With SevenNet-l3i5 (machine-learned potential), we obtain for Ce2 H2 S1 Te1 (space group P-3m1) a cell volume per atom of 18.9 A^3/atom.